Simulation summary

Task: estimate the ωB97X-D3(BJ) result for gaseous Se(OH)2⁻ (doublet, anion of: dihydroxoselenium).
Answer: stockholder (Hirshfeld) charge on Se -0.24 e, Hirshfeld group charge of each hydroxido ligand -0.38 e, Hirshfeld atomic spin population of selenium 0.70 and Hirshfeld spin density on each hydroxide ligand 0.15

Q: What does r²SCAN give for V$_{2}$GaC [P6$_{3}$/mmc, no. 194] (remark: not checked against measurements)?
A: The ballistic-limit conductance per cross-sectional area, current crossing the (0001) plane is 0.441 ×10¹⁵ S/m², the ballistic-limit conductance per cross-sectional area, current crossing the (10-10) plane is 0.701 ×10¹⁵ S/m², the ballistic-limit conductance per cross-sectional area, current crossing the (11-20) plane is 0.698 ×10¹⁵ S/m², the ballistic-limit conductance per cross-sectional area, current crossing the (10-11) plane is 0.699 ×10¹⁵ S/m² and the orientation-averaged ballistic conductance per unit area is 0.636 ×10¹⁵ S/m².

Task: estimate the ωB97X-D3(BJ) result for gaseous ZrCl2(NMe2) (name: dichloro(dimethylamido)zirconium).
Answer: Zr(center)–Cl(ligand) distance 2.362 Å, distance between Zr and N 1.989 Å, chlorine–zirconium–chlorine angle 127 deg, minimum Cl-Zr-N angle 116 deg and max. bond angle Cl-Zr-N 117 deg

Q: What does LAK on r2SCAN geometries give for an In atom (bonded to 6 O at 2.04 to 2.39 Å) in In$_{2}$O$_{3}$ in the amorphous phase (defect-free, melt-quenched sample 1) (remark: such values missed their lab check, which had only other elements; a learned potential made the glass; the sign means little, as η is near 1)?
A: The ¹¹⁵In NMR quadrupolar coupling parameter C_Q is 268 MHz.

Task: estimate the r2SCAN+rVV10 result for charge-compensated Al/Sc co-doped polar orthorhombic ZrO$_{2}$ (Pca2_1) with Al on 3.12% and Sc on 3.12% of cation sites and vacancies on 1.56% of O sites (cell and ions relaxed to zero stress, single Zr$_{30}$AlScO$_{63}$ SQS cell, single-domain state, 1 along the long axis, 3 along P measured from the fluorite phase) (remark: not checked against measurements).
Answer: elastic stiffness C$_{44}$ 67 GPa, elastic stiffness C$_{55}$ 66 GPa and elastic stiffness C$_{66}$ 105 GPa

Q: What does B2GP-PLYP-D3(BJ)//ωB97X-D3(BJ) give for the gas-phase dissociation Ta(O)H → TaH + O (remark: not checked against measurements; includes a large, rough spin-orbit shift; a ground state's spin is unsure)?
A: The dissociation energy at 0 K is 8.17 eV.

Task: estimate the HSE06 + transition-state theory with a kT/h prefactor result for a Si dangling bond (backed by one Ge, one O and one Si) near the interface of HfO$_{2}$/SiO$_{2}$ on Si$_{0.5}$Ge$_{0.5}$(001) strained to Si (0.4 Å into the Si0.5Ge0.5 from interface 4, the lower (001) face of Si0.5Ge0.5 against SiO2, total charge 0, reaction: Si• + H2 → Si-H + H) (remark: one path at one site in one model; the released atom ends up bonded, not free; this method missed its lab check).
Answer: log10 of the forward rate constant (s⁻¹) from the ZPE-corrected barrier at 125 °C 2.2 and log10 of the forward rate constant (s⁻¹) from the ZPE-corrected barrier at 400 °C 6.8

Q: What does ωB97M-V//ωB97X-D3(BJ) give for gaseous GeH2(SH) (name: dihydrido(sulfanyl)germanium) (remark: not checked against measurements)?
A: The IE_ad is 7.32 eV.

Q: What does HSE06 give for Ge replacing In (Ge$_\text{In}$) in cubic indium phosphide [F-43m, no. 216] (chemical potentials referenced to the elemental phases) (remark: not checked against measurements)?
A: The defect formation energy with E$_{F}$ halfway between the VBM and CBM is 0.70 eV, the most stable charge state with the Fermi level at midgap is 1 e and the energy of formation for net charge +1 with the electron chemical potential at the VBM is -0.01 eV.

Q: What does r2SCAN+rVV10 give for pseudomorphic silver on gold (110) (2 ML)?
A: The vacuum level relative to the Fermi level is 4.19 eV, the minimum first-layer–substrate Au distance is 2.92 Å, the first-layer Bader charge per atom is 0.12 e, the magnitude of the Hirshfeld spin moment per top-layer atom is 0.00 Bohr magnetons and the d-band center (ε$_{d}$) of the topmost layer relative to E$_{F}$ is -4.28 eV.

Task: estimate the PBEsol + Boltzmann transport result for TaN-capped hcp Ru(10-10) with a thin, melt-quenched cap (coverage 43 atoms/nm², average of 2 configurations, top two substrate layers 0.78 Å apart as cut, 92 Å² surface cell) (remark: the same calculation in r2SCAN missed its lab check; a learned potential made the layer).
Answer: diffuse scattering fraction 1 - p (0 for specular scattering) 0.724, surface-scattering contribution to the resistivity–thickness product per surface, thick-film limit, averaged over current directions 4.91 μΩ cm nm, one surface's contribution to (ρ − ρ$_{0}$)d in a thick film with current along [1-210] 6.42 μΩ cm nm and one surface's contribution to (ρ − ρ$_{0}$)d in a thick film with current along [0001] 3.41 μΩ cm nm

Q: What does HSE06-D3(BJ)//r2SCAN+rVV10 give for the reaction O-H* + SnMe4 → O-SnMe3* + CH4 (first ligand exchange) on amorphous InGaZnO4 with 6.9 OH per nm² (1.16 nm² cell) (remark: one patch of a glass that a learned potential made)?
A: The vacuum-aligned lowest empty level of the slab after reaction and purge of any gaseous product is -3.32 eV.

Q: What does r2SCAN+rVV10 give for trisilylamine adsorbed on hydroxylated monoclinic ZrO2(-111), with 4.5 bridging OH per nm² (adsorbed without dissociation, 0.75/nm²) (remark: not checked against measurements)?
A: The adsorption energy, defined as E(adsorbate/surface) − E(surface) − E(free adsorbate) is -1.45 eV.

Q: What does r²SCAN give for wurtzite Al0.67Sc0.33N with Mg on 12.5% of the cation sites and compensating vacancies on 4.17% of the N sites (stress-free, one quasi-random Al26Sc16Mg6N46 cell, single domain) (remark: not checked against measurements)?
A: The elastic stiffness C$_{11}$ is 260 GPa, the elastic stiffness C$_{12}$ is 130 GPa, the elastic stiffness C$_{13}$ is 116 GPa, the elastic stiffness C$_{33}$ is 158 GPa and the elastic stiffness C$_{44}$ is 95 GPa.

Q: What does r2SCAN ΔSCF give for an O atom (neighbours In at 2.11 Å (which has 5 O), In at 2.23 Å (4 O), In at 2.25 Å (5 O), In at 2.34 Å (5 O); 2.09 Å from the defect) at an O vacancy (charge +2; the missing O was bonded to 4 In; nearest metals In at 2.1 Å, In at 2.3 Å, In at 2.7 Å, In at 2.9 Å and In at 3.2 Å) in amorphous In-Ga-Zn oxide (In:Ga:Zn = 10:1:1) (remark: not checked against measurements; a learned potential made the glass; without the cell's charged background, about 0.2 eV higher per unit of positive charge)?
A: The O 1s core-level binding energy shift relative to the O average in the defect-free film is 0.63 eV.

Task: estimate the rev-vdW-DF2//r2SCAN+rVV10 result for adsorbed O$_{3}$ on a fluorinated α-Al$_{2}$O$_{3}$ (0001) surface carrying 15.3 bridging F atoms per nm² (adsorbed without dissociation, 0.73/nm²) (remark: not checked against measurements).
Answer: adsorption energy, defined as E(adsorbate/surface) − E(surface) − E(free adsorbate) -0.14 eV

Task: estimate the optB88-vdW//rev-vdW-DF2 result for CH$_{3}$C(CH$_{2}$)NC on the (111) surface of nickel (remark: the same calculation in rev-vdW-DF2 missed its lab check).
Answer: formation energy relative to CH$_{4}$(g), NH$_{3}$(g) and H$_{2}$(g) 4.28 eV

Task: estimate the r2SCAN-D4/SMD//B3LYP-D4 result for acetic acid-induced Si–O scission in Si(OH)$_{2}$F-OSiH$_{3}$ (a cluster mimicking SiO$_{2}$) in aqueous medium (plus 3 explicit H2O, etchant conc. 1 M, proceeding associatively) (remark: this method missed its lab check; in ωB97M-V/SMD it lies below a neighboring minimum, so is no barrier from that side).
Answer: free energy of activation from the separated reactants to the first transition state at 25 °C (Si–O bond formation with 2 hydrogen transfers) 31.3 kJ mol⁻¹ and Gibbs free energy of the second transition state (H transfer) relative to the separated reactants at 25 °C 57.8 kJ mol⁻¹

Q: What does ωB97M(2)//PBE0-D3(BJ) give for gaseous Al(CH3CH(CH2)CH3)3 (10 Pa in a N$_{2}$ background of 100 Pa) (remark: not checked against measurements)?
A: The common logarithm of the equilibrium monomer content at 100 °C, as a fraction of formula units is 0.0, the common logarithm of the equilibrium monomer content at 200 °C, as a fraction of formula units is 0.0, the common logarithm of the equilibrium monomer content at 300 °C, as a fraction of formula units is 0.0 and the common logarithm of the equilibrium monomer content at 400 °C, as a fraction of formula units is 0.0.

Task: estimate the r2SCAN on r2SCAN+rVV10 geometries result for a C atom (in C2H3O; bonded to 3 H and C) of reacted acetic acid (split into C2H3O (on N and Si) and OH (on Si)) on bare β-Si$_{3}$N$_{4}$ (0001) surface (0.67 nm⁻² coverage) (remark: the surface is metastable, as it has a lower form; other products may be lower).
Answer: ground-state q$_{Bader}$(C) 0.02 e, atoms-in-molecules (AIM) charge on C with the core vacancy present and its charge counted -1.11 e and screening electrons gained by the adsorbate with the core hole (Bader count, which overstates charge transfer) 0.33

Q: What does PBE0-D3(BJ)/SMD//B3LYP-D4 give for the aq. reaction producing GeF$_{2}$(SiH$_{3}$)$_{2}$ + H$_{2}$ from HF + GeHF(SiH$_{3}$)$_{2}$ (1 M in pure H2O, no dissociation, no explicit solvent waters) (remark: checked against only a few measurements; the continuum hydrates HF too weakly)?
A: The free-energy change ΔG from reactants to products at 25 °C is -34.0 kJ mol⁻¹.

Task: estimate the transition-state theory on ωB97M-V//r2SCAN+rVV10 result for the reaction SiH3CH3(g) → SiH2CH3* + H* (dissociative adsorption) at the two atoms of one dimer (bare Ge and bare Ge) on otherwise H-passivated Si(001)-2×1 surface (2.36 nm² surface cell) (remark: r2SCAN+rVV10 missed its lab check on barriers).
Answer: log10 of the rate constant in s⁻¹ from the adsorbed state at 800 °C 9.0 and log10 of the rate constant in s⁻¹ from the adsorbed state at 1000 °C 9.5

Q: What does HSE06 give for a Si dangling bond (backed by three Si) near the interface of SiO2 on Si(001) under 1.5% biaxial tension (0.9 Å deep in Si, measured from interface 2) (remark: one site in one model; this method failed its lab check)?
A: The thermodynamic charge-state transition energy (0/-1) from the top of the silicon valence band is 0.88 eV, the separation of the Si conduction-band bottom from the 0/-1 charge-state transition level, E$_{CBM}$ − ε is 0.00 eV, the (0/-1) charge transition level above the VBM of amorphous SiO$_{2}$ is 5.16 eV and the energy from the 0/-1 transition level up to the amorphous SiO$_{2}$ CBM is 2.31 eV.

Task: estimate the ωB97M-V//ωB97X-D3(BJ) result for an intermediate minimum on the potential energy surface for the gas-phase ligand exchange TaBr5 + AlCl3 → TaBr4Cl + AlBrCl2 (singlet, with both the old and the new bonds) (remark: not checked against measurements).
Answer: relative enthalpy at 298 K (vs. separated reactants) -97.6 kJ mol⁻¹

Task: estimate the r2SCAN+SOC result for Zr$_{2}$Cd [I4/mmm, no. 139] (after r2SCAN structural relaxation).
Answer: ρ₀λ product along a (constant mean free path approximation) 11.5 ×10⁻¹⁶ Ω m², (ρ₀λ)_c, constant mean free path 17.8 ×10⁻¹⁶ Ω m² and ρ×λ figure of merit (constant mean free path, from the isotropic average of the conductivity tensor) 13.0 ×10⁻¹⁶ Ω m²

Task: estimate the HSE06 result for a single chlorine atom adsorbed on a suspended GaS monolayer (remark: not checked against measurements).
Answer: formation enthalpy of the neutral defect with respect to Cl$_{2}$(g) 0.16 eV

Q: What does ωB97M-V//ωB97X-D3(BJ) give for the gas-phase dissociative electron attachment e⁻ + SrCp2 → SrCp + Cp⁻ (remark: not checked against measurements)?
A: The 0 K thermochemical limit for the reaction is 2.12 eV.

Task: estimate the LDA result for calcium-doped Hf$_{0.5}$Zr$_{0.5}$O$_{2}$ in the polar Pca2_1 phase, Ca on 3.12% of cation sites with compensating V_O on 1.56% of O sites ((001) film, +2% biaxial strain, Zr$_{16}$Hf$_{15}$CaO$_{63}$ SQS cell, homogeneous polarization switching with polar and spacer layers interchanged) (remark: the same calculation in r2SCAN+rVV10 missed its lab check; real films switch at far lower fields).
Answer: homogeneous-switching coercive field from the path's steepest slope, forward 36.0 MV/cm and intrinsic E$_{c}$ from the steepest slope of the path (backward) 26.9 MV/cm

Q: What does TASK on r2SCAN geometries give for Sn-doped GaN (P63mc, 6.25% of Ga sites substituted, 2.7×10²¹ cm⁻³) (neutral dopants arranged periodically, fixed undoped r2SCAN cell, without spin-orbit interaction) (remark: the same calculation in HSE06 missed its lab check; the mass is rough, as the band is strongly mixed)?
A: The optical (conductivity) effective mass of electrons is 0.713 m_0 and the ω$_{p}$ (unscreened) is 2.30 eV.

Q: What does ωB97M-V//ωB97X-D3(BJ) give for the gas-phase dissociative ionization e⁻ + Y(OMe)2 → Y(OMe) + OCH3⁺ (rearranged) + 2 e⁻ (remark: not checked against measurements)?
A: The 0 K thermochemical limit for the reaction is 11.44 eV.

Q: What does RPBE on rescaled r2SCAN geometries give for the C interstitial (C$_\text{i}$) in iridium monosilicide (IrSi) [Pnma, no. 62] (minimum-energy position, 3 Ir and 2 Si around C, diamond as the C reservoir) (remark: not checked against measurements)?
A: The energy of solution ΔE$_{sol}$ (ZPE not included) is 2.35 eV.

Q: What does HSE06-D3//r2SCAN+rVV10 give for RuCp2 adsorbed on Si(100)-(2×1), with one H on each dimer atom (adsorbed without dissociation, 0.85/nm²) (remark: not checked against measurements)?
A: The adsorption energy, defined as E(adsorbate/surface) − E(surface) − E(free adsorbate) is -0.65 eV.